First-principles data

cubic TcNbPbKO6 (space group #216) was studied in DFT-r2SCAN, where its E_form equals -2.1 eV per atom.

Within DFT-HSE06, Li2CuP (space group Cmcm) is found to have a computed Eg of 0.6 eV.